With DFT-r2SCAN, we obtain for Tl3Ga5O12 [Ia-3d] a net moment of 0.0 μB per atom.
With r2SCAN+U, we obtain for LiCrV₄O₁₂ [C2/c] (remark: the magnetic order is undecided) a net moment of 0.2 μB per atom.
Calculations on TiCrC2 [R-3m] with DFT-r2SCAN (remark: the magnetic order is undecided) yield a net moment of 0.4 μB per atom.
Calculations on UWC₂ [Pnma] with DFT-r2SCAN yield a net moment of 0.0 μB per atom.
With r2SCAN+rVV10, we obtain for CsLiHfSe₃ [Cmcm] a net moment of 0.0 μB per atom.
Calculations on Gd₇Cu₁₆TiO₃₂ [P1] with r2SCAN+U (remark: the magnetic order is undecided) yield a net moment of 1.0 μB per atom.
Calculations on HgZn₃O₄ [Pmn2₁] with DFT-HSE06 yield a net moment of 0.0 μB per atom.
Calculations on Ba₂SrIn₂O₆ [C2/c] with DFT-HSE06 yield a net moment of 0.0 μB per atom.
Calculations on LaSiTe3 [R-3] with DFT-r2SCAN yield a net moment of 0.0 μB per atom.
With r2SCAN+rVV10, we obtain for Tl₃BaCdTa₃O₁₄ [R-3m] a net moment of 0.0 μB per atom.
With r2SCAN+rVV10, we obtain for Sc₃AsSe₃ [Pm-3m] a net moment of 0.0 μB per atom.
With DFT-r2SCAN, we obtain for CsAg₂Te₂ [Pnma] a net moment of 0.0 μB per atom.
Calculations on BiTaSeS2 [Pma2] with r2SCAN+D4 yield a net moment of 0.0 μB per atom.
With r2SCAN+rVV10, we obtain for BaY2F8 [C2/m] a net moment of 0.0 μB per atom.
With HSEsol, we obtain for HgTe₂ [P3₂21] a net moment of 0.0 μB per atom.
With r2SCAN+rVV10, we obtain for KPtBi [Cmcm] a net moment of 0.0 μB per atom.